Simulation summary

1. B2Ti (space group P6/mmm), Rh impurity, chemical potentials bounded by the elemental phases or spontaneous vacancy formation, competing compounds not considered: RPBE on r²SCAN geometries (remark: the same calculation in r2SCAN missed its lab check; may not be converged with the cell's size; this route is in doubt) Q (V_Ti mechanism, equilibrium, Ti-rich, from the most stable site) 9.76 eV, equilibrium Ea for Ti-vacancy-assisted diffusion from the ground-state site, B-rich 6.40 eV
2. TiC (space group Fm-3m), dissolved Rh, rich limits set by the pure elements or spontaneous vacancies, ignoring other compounds: r2SCAN (remark: this method missed its lab check; this route is in doubt) Q (V_Ti mechanism, equilibrium, Ti-rich, from the most stable site) 9.57 eV, equilibrium Ea for Ti-vacancy-assisted diffusion from the ground-state site, C-rich 8.77 eV
3. TiSi (space group Pnma), dissolved Ta, rich limits set by the pure elements or spontaneous vacancies, ignoring other compounds: RPBE on r²SCAN geometries (remark: the same calculation in r2SCAN missed its lab check) Q (V_Ti mechanism, equilibrium, Ti-rich, from the most stable site) 6.77 eV, equilibrium Ea for Ti-vacancy-assisted diffusion from the ground-state site, Si-rich 5.29 eV
4. Si3Ti5 (space group P63/mcm), Ge impurity, chemical potentials bounded by the elemental phases or spontaneous vacancy formation, competing compounds not considered: RPBE on r²SCAN geometries (remark: the same calculation in r2SCAN missed its lab check; this route is in doubt) Q (V_Ti mechanism, equilibrium, Ti-rich, from the most stable site) 8.51 eV, equilibrium Ea for Ti-vacancy-assisted diffusion from the ground-state site, Si-rich 4.41 eV
5. Si2Ti (space group Fddd), Y impurity, chemical potentials bounded by the elemental phases or spontaneous vacancy formation, competing compounds not considered: PBEsol on r²SCAN geometries (remark: the same calculation in r2SCAN missed its lab check; this route is in doubt) Q (V_Ti mechanism, equilibrium, Ti-rich, from the most stable site) 8.64 eV, equilibrium Ea for Ti-vacancy-assisted diffusion from the ground-state site, Si-rich 5.93 eV